RPBE + transition-state theory with r2SCAN vibrations predicts that zirconium trialuminide in Pm-3m (Al excess of 0.2 at.%) (remark: the same calculation in r2SCAN missed its lab check on diffusion in compounds; a lower path may exist) has a diffusion activation energy Q of Zr for net transport, not tracer diffusion, at 300 °C of 3.15 eV, a lg D of Zr at 100 °C, mass-transport diffusivity rather than tracer diffusivity, D in cm² s⁻¹ of -40.5, a lg D of Zr at 300 °C, mass-transport diffusivity rather than tracer diffusivity, D in cm² s⁻¹ of -26.2 and a lg D of Zr at 400 °C, mass-transport diffusivity rather than tracer diffusivity, D in cm² s⁻¹ of -22.1.